compound; symmetry; theory; remark; magnetization M [Bohr magnetons per atom]
AgCuZnSiS₄; P2₁/c; hybrid DFT (HSE06); -; 0.00
pyrite-type nickel fluoride; -; r2SCAN+U; -; 0.00
magnesium gallium nitride MgGa₂₆N₂₇; F4̄3m; DFT (r2SCAN); -; 0.00
lithium strontium boride Li₂Sr₃B₂₆; Pbam; DFT (r2SCAN); -; 0.00
silver osmium oxide Ag₂OsO₆; P4₂/mnm; DFT-PBEsol; -; 0.00
Bi2Se3; P-31c; vdW-DF3-opt2; -; 0.00
Cd₃S₂Cl₂; I2₁3; DFT (r2SCAN); -; 0.00
intermetallic Li₂Pd₂In; R3̄m; r2SCAN+rVV10; -; 0.00
samarium molybdenum oxide Sm₆MoO₁₂; R3̄; hybrid DFT (HSE06); 4f moments left out; 0.00
lanthanum zinc oxide La₂Zn₂O₅; Pnma; DFT (r2SCAN); -; 0.00
Cs2ZnHfS4; Fddd; r2SCAN+rVV10; -; 0.00
Lu11Y11Ag2O36; P1; DFT (r2SCAN); -; 0.00
HfGa; Cmcm; DFT-PBEsol; -; 0.00
barium strontium palladium silicide BaSrPd₄Si₄; P4/mmm; DFT (r2SCAN); -; 0.00
LaSb3O6(PO4)2; R-3m; r2SCAN+rVV10; -; 0.00
tin selenohypodiphosphate; R3̄; DFT (r2SCAN); -; 0.00